Crystal	Symmetry	System	Functional	A_iso(¹³C) [MHz]	¹³C anisotropic hyperfine parameter b (A∥ = a + 2b) [MHz]	Site spin magnetisation (Voronoi-cell integration) [electrons]
4H-SiC	P6₃mc	Ti substitutional on Si paired with a C monovacancy, 4H polytype, charge +1, spin 1/2, on the hexagonal site of C and the quasi-cubic site of Si, about Cs symmetry, nucleus: C with 4 Si at 1.87 to 1.93 Å, 2.87 Å from the atom with the most spin	DD-PBE0 on HSE06 geometries	34.8	6.26	0.064